First-principles data

PET-OMAD-S (machine-learned potential) gives SrCaAuSb (F-43m, No. 216) a V/N of 27.2 Å3/atom.